revM11 gives CuBC₄N₄ (space group P4̄3m, no. 215) a computed largest gap near EF of 10.60 eV and a computed highest occupied to lowest unoccupied eigenvalue gap of 10.60 eV.

r²SCAN gives the NiTaB(001) surface (space group Cmcm, no. 63) (4.6 Å thin film) a surface formation energy of 3.28 J/m2.

GGA-PBEsol predicts that a neutral Ni vacancy (VNi) in NiFeBaP₂ (space group C2, no. 5) (supercell of 30 atoms) has a D(E) averaged from about 0.4 eV below to about 0.4 eV above EF of 0.683 states/eV per atom, a net magnetic moment of the simulation cell (spin only) of 0.004 Bohr magnetons and a maximum site-projected spin moment of 1.076 Bohr magnetons.

HSE06+D3(BJ) gives Ti₂CF₂ MXene a computed band gap of 0.00 eV.

HISS predicts that the V₃C(100) surface (space group Pmmn, no. 59) (10.4 Å thin film) has a vacuum work function of 4.59 eV.

SG4 predicts that the (100) surface of CsRbH2Cl4 (space group I422) (7.2 Å film) (remark: doubtful: it includes the strain energy of another functional's geometry) has a surface formation energy of 0.07 J/m2.

HSE03 predicts that a (101) film of Mn₃N₂ (approx. thickness 11 Å, Cd instead of the outermost Mn) (remark: doubtful: this k-mesh is coarse for a metal) has a vacuum work function of 3.85 eV.

HSE gives a Si-for-Sn substitution (SiSn) (site 1 of 3) in Sn₃Ge₇C₂ (space group Cm, no. 8) (substitution level 1/9) a D(E) averaged from about 0.4 eV below to about 0.4 eV above EF of 0.092 states/eV per atom.

r2SCAN+rVV10 predicts that W2SnS5Te (space group Cm) has an electron effective mass m* of 1.27 mₑ.

r²SCAN predicts that the AlPdMg₄(100) surface (space group I422, no. 97) (6.7 Å thin film) has a vacuum work function of 3.30 eV.

HSE predicts that a neutral O vacancy (VO) (next to 2 Cr) in BiCr₂WO₈ (space group Cmmm, no. 65) (supercell of 24 atoms) has a D(E) averaged from about 0.4 eV below to about 0.4 eV above EF of 0.000 states/eV per atom, a net magnetic moment of the simulation cell (spin only) of 12 Bohr magnetons and a maximum site-projected spin moment of 2.528 Bohr magnetons.

r²SCAN predicts that a neutral Ca vacancy (VCa) (16-fold site) in Al₂Pt₇Ca₃ (space group C2/m, no. 12) (supercell of 36 atoms) (remark: doubtful: a label or description may not fit the structure that was computed) has a D(E) averaged from about 0.4 eV below to about 0.4 eV above EF of 0.425 states/eV per atom.

HSE gives Hf substituting for Al in CuAlTe2 (space group I-42d) (25% Hf) a lattice parameter a of 6.089 Å, a c lattice constant of 12.30 Å, an avg. dopant–NN distance (4 neighbors) of 2.778 Å and a relative variation of the volume per atom of 3.026 %.

AM05 predicts that a neutral B vacancy in wurtzite BP (space group P63mc) (36-atom cell) (remark: doubtful: the moment doesn't fit the electron count, so bands are partly filled on this k-mesh) has a net magnetic moment of the simulation cell (spin only) of 0.617 Bohr magnetons and a maximum site-projected spin moment of 0.120 Bohr magnetons.

r²SCAN gives the Au₂Nb(112̄0) surface (space group P6/mmm, no. 191) (11.6 Å thin film) a surface formation energy of 1.93 J/m2.

optPBE-vdW gives the V₄SbSe₈(001) surface (space group F4̄3m, no. 216) (15.3 Å thin film) a vacuum work function of 5.07 eV.